Calculations on the point defect Mg_Al in IrAl (Pm-3m) with optB86b-vdW on r2SCAN geometries (remark: not checked against measurements) yield a defect formation energy of dissolved Mg, chemical potentials fixed by bulk Mg and bulk Al of 0.22 eV. With optB86b-vdW on r2SCAN geometries, we obtain for the point defect Pd_Al in Ta2AlC (P63/mmc) (remark: not checked against measurements) a defect formation energy of dissolved Pd, chemical potentials fixed by bulk Pd and bulk Al of 0.20 eV.